First-principles data

When Ca₄SrZn₂ in P2₁/m is calculated with DFT-r2SCAN, the density of states at the Fermi level is 0.76 per eV per atom.
We ran r2SCAN+rVV10 on BiTe₅Y₆ in C2/m and found that its density of states at the Fermi level is 0.51 per eV per atom.
When Mn₂Se₄W in P1 is calculated with DFT-r2SCAN, the density of states at the Fermi level is 0.25 per eV per atom.
When AuPd₆Zn₃ in P2₁/m is calculated with DFT-r2SCAN, the density of states at the Fermi level is 0.28 per eV per atom.